[r²SCAN] SrRhZn2Ga (space group P4/mmm): volume = 22 Å3/atom
[r²SCAN] La2MgSn9 (space group P4/mmm): formation energy = -0.3 eV atom⁻¹
[r²SCAN] MnIrZn2 (space group Fm-3m): interband contribution to ε2 at 3 eV = 14, interband contribution to ε2 at 5 eV = 6.4
[r²SCAN] Ca2Pd2Sn (space group C2/c): dNN(Pd–Sn) = 2.70 Å, dNN(Ca–Pd) = 3.04 Å
[r²SCAN] PdAuSb4 (space group P21/c): Pd 4d contribution to N(EF) in states per eV per Pd atom = 0.28, Au 5d contribution to N(EF) in states per eV per Au atom = 0.18, Sb 5s contribution to N(EF) in states per eV per Sb atom = 0.078, Sb 5p contribution to N(EF) in states per eV per Sb atom = 0.44
[r2SCAN + SOC] SrBiO3 (space group C2/c): hole-band spin splitting = 0.00 meV, valence-band linear Rashba/Dresselhaus spin-splitting coefficient = 0.00 eV Å, spin splitting of the conduction band = 0.00 meV, spin-splitting coefficient αCB = 0.00 eV Å
[r²SCAN] Ti3IrSe6 (space group R-3): avg. Im ε_inter for λ from 800 to 2500 nm = 25
[r²SCAN] La4RuSi (space group C2/c) (remark: metallic, and in good metals electrons carry most of the heat): ratio of bulk to shear moduli (K/G) = 1.86, longitudinal wave speed cL = 3.09 km/s, vt = 1.73 km/s, Debye sound velocity vD = 1.93 km/s, Debye characteristic temperature = 186 K, theoretical minimum κL = 0.38 W m-1 K-1